Within AM05, zirconium substituting for niobium (Zr_{Nb}) in hexagonal NbB2 (1 in 8) is found to have a DOS near EF (about ±0.4 eV) of 0.311 states/eV per atom. A (11-20) slab of rhombohedral Li4Mg2AuGa intermetallic [#160] (9.2 Å film) was studied in WC (remark: doubtful: it includes the strain energy of another functional's geometry), where its surface formation energy equals 0.92 J m-2.